Computed values

HSE06 ΔSCF on r2SCAN+rVV10 geometries run on (0001) face of beta-Si3N4 bearing 6.0 NH2 and 6.0 NH species per square nanometre, C atom (in C9H24N3Zr; bonded to 3 H and C; one of 3 alike) of the adsorbed product of the step N-H* + Zr(NEtMe)4 → N-Zr(NEtMe)3* + HNEtMe, surface concentration Γ = 0.67 nm⁻² (remark: its lab check passed, but had no case like this; the product may have lower forms) finished: core-level C 1s binding energy (from the vacuum level of the adsorbate-free surface, calibrated to one measured line) = 288.87 eV
r2SCAN on HSE06 geometries run on monoclinic hafnium dioxide (P21/c, #14), C–W complex (C_{O}–W_{Hf}), charge -1, spin 1/2, on the O site with 4 Hf at a mean 2.20 Å, about C1 symmetry, nucleus: O with 3 Hf at 2.06 to 2.10 Å and 1 W at 2.71 Å, 2.71 Å from the atom with the most spin (remark: in a test radical the isotropic part was over 25% off the all-electron value) finished: isotropic ¹⁷O hyperfine coupling a = -20.7 MHz, axial ¹⁷O hyperfine coupling b (A∥ = a + 2b) = -3.82 MHz
r2SCAN-D4/SMD//B3LYP-D4 run on the aqueous oxidation of the Si-H bond of SiH(GeH3)2-H (a cluster model of SiGe) by H2O2 with F⁻, 3 further explicit waters, etchant at 1 mol/L, its parts already together, multistep oxidation (remark: this method missed its lab check) finished: Gibbs energy of the reactant complex relative to the separated reactants (25 °C) = 22.6 kJ/mol, Gibbs energy of the first transition state relative to the separated reactants (Si-O forms and 2 H transfers, 25 °C) = 70.3 kJ/mol, Gibbs energy of the intermediate relative to the separated reactants (adduct, 25 °C) = 63.5 kJ/mol, Gibbs energy of the second transition state relative to the separated reactants (H-O forms, Si-H breaks, O-O breaks and H transfer, 25 °C) = 80.1 kJ/mol, Gibbs energy of the product complex relative to the separated reactants (25 °C) = -388.5 kJ/mol
r2SCAN meta-GGA run on tetragonal CNTi2 (I41/amd, #141), Ca diffusion by exchange with a vacancy, alloy with ordered site occupancy, diffusing atom at a Ti lattice site, forming a pair with a missing Ti atom finished: Bader charge of Ca (in the lowest state) = 1.28 e, magnetic moment of Ca (in the lowest state) = 0 μB, relaxation volume (in the lowest state) = 6.2 Å³, shortest Ca-N distance (in the lowest state) = 2.23 Å, shortest Ca-C distance (in the lowest state) = 2.26 Å